Calculated properties

## Tl4Ge8S3 (P-3m1)
HSE06 results
computed minimum direct band gap: 0.76 eV

## FeIn$_{3}$O$_{6}$ (iron indium oxide) (Ia-3)
r2SCAN+U results
computed bandgap energy: 2.12 eV

## chalcopyrite MgSnSb$_{2}$
r2SCAN+rVV10 results
net magnetization: 0.00 μ_B/atom

## TiOCl2 (P63/mmc)
HSE06+D3 results
ΔH$_{f}$: -2.00 eV atom⁻¹

## K$_{4}$Pr$_{2}$TeSe$_{2}$S$_{4}$ (P2), gap: HSE06, wavelength: 589, thickness: 500
r2SCAN with independent particles and HSE06's gap, where absorption reaches 1 per μm results
remark: 0.78 eV above the gap
photon energy at α = 1 × 10⁴ cm⁻¹: 2.38 eV

## langasite-type La$_{3}$Ga$_{5}$HfO$_{14}$
r²SCAN results
G-modulus: 49 GPa
E-modulus: 131 GPa

## ordered InTe$_{0.125}$S$_{0.875}$ (R3m)
an independent-particle absorption spectrum (r2SCAN+rVV10, shifted to HSE06's gap) results
computed absorption onset relative to the band gap: 0.11 eV
double refraction for 589 nm light: 0.240
589 nm refractive index: 2.86

## Mg$_{3}$NiSi$_{2}$O$_{8}$ (R-3m), temperature: 300
r2SCAN+U results
r2SCAN+U BTE 4ph share of heat-carrying phonon scattering at T = 300 K: 3.0 %
mean free path at which the normalized cumulative κ$_{ph}$ reaches 0.5 at 300 K in r²SCAN+U BTE calculations: 76.3 nm

## Mg-Ag compound MgAg$_{7}$ (Fm-3m)
revTPSS results
theoretical density: 9.61 g/cm³
total density of states (TDOS) at E$_{F}$: 0.30 per eV per atom

## LiScF4 (I41/a), temperature: 300
Boltzmann equation in r2SCAN results
isotropic average of the lattice thermal conductivity at 300 K at the r2SCAN level: 5.1 W/(m·K)
minimum over directions of the lattice thermal conductivity κ$_{l}$ at 300 K from r2SCAN Boltzmann transport: 5.04 W/(m·K)
lattice thermal conductivity anisotropy ratio κ$_{max}$/κ$_{min}$ at 300 K (BTE, r2SCAN): 1.04
average relative linewidth ⟨Γ/ω⟩ at 300 K from the r2SCAN phonon Boltzmann equation: 3.35 %
off-diagonal fraction κ$_{OD}$/κ$_{L}$ at 300 K (BTE, r2SCAN): 16.87 %

## Fe6Ge16Si3 (R-3m)
r²SCAN results
theoretical density: 5.63 g/cm³
formation energy with respect to competing phases: 92 meV/atom
atomization energy per atom: 4.16 eV atom⁻¹
total density of states (TDOS) at E$_{F}$: 0.17 per eV per atom

## Li$_{2}$Ti$_{3}$Pd$_{2}$AuIn$_{3}$ (Imm2)
HSEsol results
computed bandgap energy: 0.79 eV

## vanadium monosulfide (P6$_{3}$/mmc)
r2SCAN+rVV10 results
theoretical density: 4.46 g/cm³
formation energy with respect to competing phases: -95 meV/atom
atomization energy per atom: 5.34 eV atom⁻¹
observed: density 4.89 g/cm³ (hexagonal, theoretical density)

## L12 Ni$_{3}$Ge(211)
r²SCAN results
work function Φ: 4.64 eV

## Mg3VO4 (I4/mmm), temperature: 300
r2SCAN+U results
remark: without scattering by spins
lattice thermal conductivity along the most conductive direction at 300 K (BTE, r2SCAN+U): 41.74 W/(m·K)
orientation-averaged κ$_{ph}$ at 300 K with all elements monoisotopic (Boltzmann transport, r2SCAN with a Hubbard U correction): 42.29 W/(m·K)
κ$_{ph}$,a (300 K, r2SCAN+U BTE): 41.74 W/(m·K)
b-axis κ$_{L}$ at 300 K from the phonon BTE with r2SCAN+U: 41.74 W/(m·K)
c-axis lattice thermal conductivity at 300 K from the Boltzmann transport equation with r2SCAN+U: 37.69 W/(m·K)

## ThMo6Te6Se2 (R-3)
r2SCAN+rVV10 results
net magnetization: 0.00 μ_B/atom